Computed values

amorphous SiO2 with 4.1 OH per nm², reaction O-H* + LaCp3 → O-La(C5H5)2* + CpH (LaCp3 = tris(cyclopentadienyl)lanthanum), 1.45 nm² cell
functional: rev-vdW-DF2//r²SCAN+rVV10
remark: not checked against measurements; one patch of a glass that a learned potential made; the slab has a lower form
reaction energy (from the separated reactants to the adsorbed products): -1.45 eV
reaction energy (from the separated reactants to the separated products): -0.87 eV
desorption energy of the gaseous product: 0.58 eV

CCHC* decomposition to CHC* and C* over Si/Ti-terminated TiSi2(131) (C54 phase, a < b < c)
functional: rev-vdW-DF2
remark: not checked against measurements; the surface itself rearranges
reaction energy (each species adsorbed separately): 0.67 eV

CH3C(O)CHCHCHCHCH* + O* → CH2C(O)CHCHCHCHCH* + OH* step on the (110) surface of Mo
functional: optB88-vdW//rev-vdW-DF2
remark: not checked against measurements
reaction energy (each species adsorbed separately): 0.53 eV

reaction Rh(MeCp)* + O* → Rh(cyclo[C(CH2)CHCHCHCH])* + OH* on Rh(111)
functional: r²SCAN+rVV10//rev-vdW-DF2
remark: this method puts whole depositions too far uphill; the slab's lower magnetic state isn't used
reaction energy (each species adsorbed separately): -0.15 eV

RuO3(OH)* → RuO3* + OH* on Ru(10-11)
functional: RPBE//rev-vdW-DF2
remark: this method puts whole depositions too far uphill; a bond is so stretched that an adsorbate may be little more than its pieces
reaction energy (each species adsorbed separately): 0.04 eV